First-principles data

Task: estimate the ωB97M-V/SMD//B3LYP-D4 result for the transformation of SiF3(CH2SiH3) plus S(O)2(OH)(OOH) into SiF3(OCH2SiH3) plus H2SO4 under aqueous conditions (1 M in pure H2O, no dissociation, no explicit solvent waters) (remark: checked against only a few measurements).
Answer: ΔG at 25 °C -312.5 kJ/mol and ΔE_elec of reaction -316.9 kJ/mol

Q: What does PBEsol (partly with r2SCAN force constants) + T-matrix and Boltzmann transport give for a Si(i) center in corundum-type Ga2O3 (q = +4, defect density 1×10²⁰ cm⁻³, without phonon-carrier scattering) (remark: the same calculation in r2SCAN missed its lab check on dopants that give free carriers; the defect's scattering is probably a little low)?
A: The mean inverse phonon lifetime at 1.5 THz from defect-induced force-constant changes alone is 16 ns⁻¹, the mean inverse phonon lifetime at 2 THz from defect-induced force-constant changes alone is 53 ns⁻¹, the mean inverse phonon lifetime at 3 THz from defect-induced force-constant changes alone is 300 ns⁻¹, the mean inverse phonon lifetime at 4 THz from defect-induced force-constant changes alone is 170 ns⁻¹, the mean inverse phonon lifetime at 6 THz from defect-induced force-constant changes alone is 210 ns⁻¹ and the mean inverse phonon lifetime at 8 THz from defect-induced force-constant changes alone is 250 ns⁻¹.

Q: What does ωB97M-V/C-PCM//B3LYP-D4 give for the oxidative attack of CH3C(O)OOH on the Si–H bond of the SiGe model cluster Si(GeH3)(SiH3)2-H in aqueous solution (3 extra explicit waters, c(etchant) = 1 mol/L, oxidation in one step) (remark: this method missed its lab check)?
A: The ΔGTS relative to separated reactants, Si-O formation, H-O formation, Si-H scission, O-O scission and H transfer, 25 °C is 156.3 kJ/mol.

Q: What does r2SCAN+rVV10 give for a 6-atom Ir cluster on α-cristobalite SiO2(101) with 4.9 F per nm² (lowest flat-lying form) (remark: the flat form isn't level)?
A: The net Hirshfeld spin moment of the cluster is 2.1 μ_B.

Task: estimate the RPBE//rev-vdW-DF2 result for the reaction CH3CH2CH2CH3* → CH3CH2CH2CH2* + H* on Ir(100) (remark: the reactant is unbound in this method, so this means little).
Answer: barrier height from the adsorbed reactant to the transition state 0.60 eV

Task: estimate the r2SCAN+rVV10 result for a short-circuited stack of SrO-terminated SrRuO3(001) bottom electrode, tetragonal P4mm BaTiO3 (001) film and Al(001) top electrode (17 cation planes thick, ending in TiO2, cubic perovskite SrRuO3 and fcc Al strained to fit the film, abrupt single-domain model) (remark: not checked against measurements).
Answer: lower principal strain of the bottom electrode to fit the film (positive if tensile) 1.2 %, higher principal strain of the bottom electrode to fit the film (positive if tensile) 1.2 %, lower principal strain of the top electrode to fit the film (positive if tensile) -0.5 % and higher principal strain of the top electrode to fit the film (positive if tensile) -0.5 %

Q: What does r²SCAN give for an O atom (bonded to 2 In and 1 Ga; 2.49 Å from the defect) at an O vacancy (charge +2; the missing O was bonded to 1 In, 2 Ga and 1 Zn; nearest metals Zn at 2.2 Å, Ga at 2.3 Å, Ga at 2.3 Å, In at 2.5 Å and Ga at 3.3 Å) in amorphous mixed oxide of indium, gallium and zinc in the atomic proportions 2:3:1 (remark: not checked against measurements; a learned potential made the glass; includes a lasting rearrangement of the glass; without the cell's charged background, about 0.2 eV higher per unit of positive charge; with the core hole its sign may differ)?
A: The O 1s BE shift (initial state only) vs. mean O BE of the defect-free film is 0.09 eV and the initial-state contribution to the O 1s binding energy shift, referenced to the same atom with no defect present is 0.13 eV.

Q: What does HSE06 give for hydrogen interstitial (H_i) in amorphous Sn-Zn oxide with Sn:Zn = 1:1 (155-atom model no. 1) (remark: a learned potential made the glass; not checked against measurements; the RPA puts such levels lower in energy)?
A: The (+1/-1) transition level below the conduction band minimum (most stable site for each charge state, hydride only for charge -1) is -1.12 eV and the CTL (+1/-1) depth from the CBM, most stable site at each charge is -0.50 eV.

Task: estimate the r²SCAN result for an O atom (neighbours Zn at 1.93 Å (which has 4 O), Ga at 1.94 Å (4 O), Ga at 1.96 Å (5 O); 3.5 Å from the defect) at interstitial H (charge -1; as H on metal; nearest metals Ga at 1.5 Å, Zn at 2.1 Å, Ga at 2.7 Å, Zn at 2.9 Å and Ga at 3.1 Å) in amorphous gallium zinc oxide with an atomic Ga:Zn ratio of 1:1 (remark: such values missed their lab check; a learned potential made the glass; usually not the lowest form at this charge).
Answer: oxygen-17 quadrupolar coupling C_Q -3.98 MHz and quadrupolar asymmetry 0.69

Task: estimate the GGA-PBEsol result for N diffusion along the Σ3(111)[1-10] symmetric tilt GB in bcc Ta (remark: the same calculation in r2SCAN missed its lab check).
Answer: activation energy for migration of interstitial N along [1-10] 2.46 eV and activation energy for migration of interstitial N along [11-2] 2.46 eV

Q: What does GGA-PBEsol give for B in an interstice of the coincidence-type interphase boundary between (110)-oriented tetragonal WSi2 and (0001)-oriented, Ta-terminated WC-type TaN (solute coverage 1 atom per 0.71 nm², 4:9 coincidence cell, 0.2° rotation, TaN strained 3.1% and 2.3%) (remark: the same calculation in r2SCAN missed its lab check; an idealized interface, with no sites tried inside the TaN; the conductor would break within itself first)?
A: The ΔW_sep per solute atom (Rice-Wang), solute on the TaN fracture surface, negative for embrittlement is -0.34 eV.

Task: estimate the RPBE result for Ti on an Al site at the Σ7 (321)[-111] symmetric tilt grain boundary of CsCl-structured RuAl (solute coverage of one atom per 1.00 nm²) (remark: not checked against measurements).
Answer: min E_seg vs. substitutional solute in bulk RuAl (E_seg < 0: segregation favored) 0.04 eV

Q: What does HSE06 on r2SCAN geometries give for an O atom (bonded to 3 In and 1 Zn; 2.93 Å from the defect) at interstitial H (charge +1; as a hydroxyl; nearest metals Zn at 2.3 Å, Zn at 2.4 Å, In at 2.5 Å, Zn at 2.5 Å and Zn at 2.6 Å) in amorphous indium zinc oxide with an atomic In:Zn ratio of 1:2 (remark: such values missed their lab check; a learned potential made the glass; the sign means little, as η is near 1)?
A: The oxygen-17 quadrupolar coupling C_Q is 2.44 MHz.

Task: estimate the RPBE//rev-vdW-DF2 result for the reaction Rh(acac)(cod)* → Rh(acac)* + cod* on Rh(111) precovered with 4.5 C2H5 per nm² (1.57 nm² cell, acac: acetylacetonate, cod: 1,5-cyclooctadiene) (remark: the reactant is unbound in this method, so this means little).
Answer: barrier height from the adsorbed reactant to the transition state 3.41 eV

Task: estimate the rev-vdW-DF2 result for Pt_2 on clean rutile TiO2(110) (adsorbed without reacting with the surface) (remark: the same calculation in r2SCAN+rVV10 missed its lab check; the heaped form may be barely stable, or a saddle; depends on the slab's thickness).
Answer: energy of the non-flat (heaped or upright) geometry referenced to the flat-lying geometry 0.93 eV

Q: What does PBEsol ΔSCF on r2SCAN+rVV10 geometries give for a surface Cu atom (bonded to 7 Cu, and to C and Co of the adsorbate; 0.1 Å above the adsorbate-free surface's top heavy atom; one of 3 alike) beside the adsorbed product of the step CoCp(CO)2 → Co(C5H5)(CO)* + CO* on Cu(110) (clean surface) (surface coverage 0.93 nm⁻²) (remark: its lab check passed, but had no case like this; the product may have lower forms)?
A: The Cu 2p3/2 core-level binding energy relative to EF (calibrated against one experimental peak) is 932.66 eV and the copper 2p3/2 core-electron binding energy shift (ΔCEBE) from the same level in the substrate is -0.15 eV.

Q: What does HSE06 on r2SCAN geometries give for As interstitial at the perfect screw dislocation in cubic Si (space group Fd-3m, #227) (Burgers vector 1/2⟨110⟩, line along ⟨110⟩, core structure: glide set, reconstructed with a double period, one defect per 15.4 Å of line) (remark: the same calculation in r2SCAN missed its lab check)?
A: The binding energy to the dislocation (positive = attractive) for a mid-gap Fermi level, charge state -1 at the core and 0 in the bulk is 3.37 eV and the segregation energy to the dislocation for charge state -1, sign chosen so that positive means attraction is 3.60 eV.

Task: estimate the r2SCAN+rVV10//rev-vdW-DF2 result for the reaction Ru(CH3)Cp(CO)2* → Ru(CH2)Cp(CO)2* + H* on Ru(0001) precovered with 6.3 CH3 per nm² (in-plane cell area 1.59 nm²) (remark: the same calculation in rev-vdW-DF2 missed its lab check on clean surfaces' barriers; the barrier may be too high, as the path starts above the reactants' lowest state; the layer rearranges into a higher form than its reference, and a lower one may exist; the search may have missed a lower arrangement of the layer; any barrier to entering the layer is left out).
Answer: transition-state level on the energy profile, with the gas-phase reactant as zero -0.92 eV

Task: estimate the B3LYP-D4/C-PCM result for the first transition state in the aqueous cleavage of the Si-C bond of SiF3-CH2SiH3 (a cluster model of SiC or SiCO) by water (helped by NH3) (3 further explicit waters, etchant at 1 mol/L, associative path; at this point: Si-O forms and H transfer).
Answer: r(Si–C_leaving) 1.812 Å, imaginary frequency magnitude 35 cm^-1, Si···O distance for the bond being formed 3.281 Å and angle between the incoming and leaving groups at the reaction center 80 degrees

Q: What does B2GP-PLYP-D3(BJ)//ωB97X-D3(BJ) give for the gas-phase dissociative ionization e⁻ + WHEt5 → WEt5 + H⁺ + 2 e⁻ (remark: not checked against measurements)?
A: The thermochemical threshold at 0 K is 15.68 eV.

Task: estimate the DD-PBE0 on HSE06 geometries result for a Ta(Zr) center in monoclinic ZrO2 (space group P21/c, #14) (charge state 0, total spin 1/2, approximate point group C1).
Answer: sum of O atomic spin populations 0.24 electrons, sum of Ta atomic spin populations 0.64 electrons and sum of Zr atomic spin populations 0.11 electrons

Task: estimate the LAK on r2SCAN geometries result for a Ga atom (bonded to 4 O; 2.85 Å from the defect) at interstitial H (charge -1; as a hydroxyl; nearest metals In at 2.6 Å, Ga at 2.6 Å, In at 2.6 Å, In at 2.6 Å and Ga at 2.9 Å) in amorphous mixed oxide of indium, gallium and zinc in the atomic proportions 3:2:1 (remark: such values missed their lab check; a learned potential made the glass; it may ionize in a larger cell; metals trap two of the electrons, and in HSE06 such forms are almost never as stable as charge +1; the sign means little, as η is near 1).
Answer: NQCC C_Q for Ga-71 18.8 MHz

Task: estimate the rev-vdW-DF2 result for CH3OH* dissociating to CH3* + OH* on Al/Cu-terminated η2 CuAl(001) in the b < c < a axis convention (remark: this method missed its lab check).
Answer: barrier height from the adsorbed reactant to the transition state 1.21 eV and transition-state level on the energy profile, with the gas-phase reactant as zero 0.23 eV

Q: What does rev-vdW-DF2//r2SCAN+rVV10 give for the reaction SiH3* → SiH2* + H* (decomposition of an adsorbed fragment; the group's H moves to a surface C atom that is bonded to its site) at two bonded surface atoms (C-SiH3 and bare C) on otherwise H-covered diamond(110) surface (in-plane supercell area of 1.07 nm²) (remark: not checked against measurements; the reference surface relaxed to a lower form)?
A: The reaction energy ΔE is -0.17 eV.

Q: What does r²SCAN give for an O atom (bonded to 2 Ga and 1 Zn; 3.47 Å from the defect) at interstitial H (charge -1; as a hydroxyl; nearest metals Ga at 2.4 Å, Zn at 2.4 Å, In at 2.7 Å, Ga at 3.0 Å and Ga at 3.0 Å) in amorphous mixed oxide of indium, gallium and zinc in the atomic proportions 1:3:2 (remark: such values missed their lab check; a learned potential made the glass; metals trap two of the electrons, and in HSE06 such forms are almost never as stable as charge +1)?
A: The oxygen-17 quadrupolar coupling C_Q is 6.06 MHz and the quadrupolar asymmetry is 0.49.

Q: What does r2SCAN-D4//ωB97X-D3(BJ) give for the gas-phase protolysis Ru(Me-amd)2(CO)2 + H2O2 → Ru(Me-amd)(OOH)(CO)2 + HMe-amd (HMe-amd: N,N'-dimethylacetamidine, Me-amd: N,N'-dimethylacetamidinate) (remark: the same calculation in ωB97M-V missed its lab check on transition metals' reaction enthalpies)?
A: The heat of reaction ΔH at 298 K is 50.5 kJ/mol.

Task: estimate the ωB97M-V//r2SCAN+rVV10 result for the reaction Zn* + 2 F* + iPrOH(g) → Zn vacancy + ZnF(OiPr)(g) + HF(g) at a top Zn atom (originally bonded to 5 F) on ZnF2(110) (1.65 nm² cell) (remark: r2SCAN+rVV10 missed its lab check on which materials etch).
Answer: overall reaction energy per removed atom 4.17 eV

Q: What does HSE06-D3(BJ)//r2SCAN+rVV10 give for a neutral Si atom on P's site in clean InP (110) facet (A = 1.47 nm² per surface cell) (remark: r2SCAN+rVV10 missed its lab check; its electronic state is in doubt)?
A: The segregation energy from the sixth atomic layer to the top atomic layer, negative if favourable is -0.72 eV, the segregation energy from the 6th to the 2nd atomic layer, negative if favorable is -0.25 eV, the segregation energy from the 6th to the 3rd atomic layer, negative if favorable is -0.17 eV and the energy of the atom in the fourth layer relative to the sixth layer is -0.05 eV.

Q: What does HSE06 give for a C(Ta) center in Aurivillius-phase SrBi2Ta2O9 (space group Cmc21, #36) (remark: not checked against measurements)?
A: The highest thermodynamically stable charge state is 3 e and the lowest stable net charge is -1 e.

Q: What does r²SCAN give for O vacancy decorated with 2 H atoms near the amorphous La2O3/amorphous HfO2 interface (at a depth of 0.5 Å in amorphous HfO2 from interface 1) (remark: one site in one model; includes a wider rearrangement of the stack; the same calculation in HSE06 missed its lab check)?
A: The E(+2/0) − EV, with EV of amorphous La2O3 is 2.34 eV.

Q: What does HSE06 give for a Mg(i) center in triclinic Ge4SeS3 (space group P-1, #2) (ordered alloy, chemical potentials referenced to the elemental phases) (remark: a lower state may be missing; not checked against measurements)?
A: The formation energy (charge +2, Fermi level at VBM) is -1.45 eV.

Task: estimate the RPBE on r2SCAN geometries result for an Os(Ta) center in tetragonal tantalum nitride (Ta4N5) (space group I4/m, #87) (chemical-potential range limited by precipitation of the pure elements or by vacancies forming spontaneously, without other compounds as competing phases) (remark: not checked against measurements).
Answer: Os impurity formation energy in the Ta-rich limit, referenced to bulk Os 4.52 eV and Os impurity formation energy in the N-rich limit, referenced to bulk Os 2.76 eV